Computed values

FeOs2O6 in C2/m by r2SCAN+U => lead of parallel spins over the best other order 67 meV per magnetic atom
Sr5La2V2O11 in I4/mmm by r2SCAN+U => lead of parallel spins over the best other order -24 meV per magnetic atom
NaCuNiF6 in P42/m by r2SCAN+U => lead of parallel spins over the best other order -153 meV per magnetic atom
Cs3CoO3(O2) in P-1 by r2SCAN+U => lead of parallel spins over the best other order -153 meV per magnetic atom
Li2Mn3Te4 in I-42m by r2SCAN+rVV10 (remark: the magnetic order is undecided) => lead of parallel spins over the best other order -222 meV per magnetic atom
manganese disulfide (MnS2) in R-3m by r2SCAN+rVV10 (remark: the magnetic order is undecided) => lead of parallel spins over the best other order 0.0 meV per magnetic atom
NaNiRuO4 in P-1 by r2SCAN+U => lead of parallel spins over the best other order -96 meV per magnetic atom
Os2OCl8 in P-1 by r2SCAN+rVV10 => lead of parallel spins over the best other order -142 meV per magnetic atom
manganese(II) orthosilicate (Mn2SiO4) in Pc by r²SCAN => lead of parallel spins over the best other order -127 meV per magnetic atom
RbTi(CO3)2 in R-3m by r2SCAN+rVV10 => lead of parallel spins over the best other order -5 meV per magnetic atom
SrLa3ZnNiO8 in Cm by r2SCAN+U (remark: the magnetic order is undecided) => lead of parallel spins over the best other order 0.0 meV per magnetic atom
TaMnSi in Pnma by r²SCAN => lead of parallel spins over the best other order 41 meV per magnetic atom
LaMnGa2Al in I-4m2 by r²SCAN => lead of parallel spins over the best other order 100 meV per magnetic atom
NiFeO(PO4) in C2/c by r2SCAN+U => lead of parallel spins over the best other order -64 meV per magnetic atom
CuCr3O6 in R3 by r2SCAN+U => lead of parallel spins over the best other order 29 meV per magnetic atom
Li4ZnIrO6 in C2 by r²SCAN => lead of parallel spins over the best other order -50 meV per magnetic atom
Mn4NCl5 in C2/m by r2SCAN+U+rVV10 => lead of parallel spins over the best other order -126 meV per magnetic atom
YMo3O6 in R3 by r2SCAN+U => lead of parallel spins over the best other order -98 meV per magnetic atom
manganese tellurite (MnTeO3) in P63mc by r2SCAN+U => lead of parallel spins over the best other order -38 meV per magnetic atom
KFeRuF7 in Imma by r²SCAN => lead of parallel spins over the best other order -16 meV per magnetic atom
manganese dichloride (MnCl2) in Pnnm by r2SCAN+U => lead of parallel spins over the best other order -28.6 meV per magnetic atom
Co2Ga2Se2S3 in C2 by r²SCAN => lead of parallel spins over the best other order -100 meV per magnetic atom
OsO2F in C2 by r2SCAN+rVV10 => lead of parallel spins over the best other order -65 meV per magnetic atom
Mn4FeCo2 in P4/nmm by r²SCAN => lead of parallel spins over the best other order -143.3 meV per magnetic atom
NbMn2Co4Si in P4/mmm by r²SCAN => lead of parallel spins over the best other order 127 meV per magnetic atom
potassium ferrite (KFeO2) in Pna21 by r2SCAN+U => lead of parallel spins over the best other order -315 meV per magnetic atom
Ag3Ni2F7 in Cm by r2SCAN+U => lead of parallel spins over the best other order -6 meV per magnetic atom
MnGeO4 in I41md by r2SCAN+U => lead of parallel spins over the best other order -12 meV per magnetic atom
FeRuO3F2 in P-1 by r²SCAN => lead of parallel spins over the best other order 3 meV per magnetic atom
Ti2O3F in Amm2 by r²SCAN => lead of parallel spins over the best other order 16 meV per magnetic atom
Cs2Cr2Cl5F in Cc by r2SCAN+U+rVV10 => lead of parallel spins over the best other order -12 meV per magnetic atom
K3RhO3 in P-1 by r²SCAN => lead of parallel spins over the best other order -5 meV per magnetic atom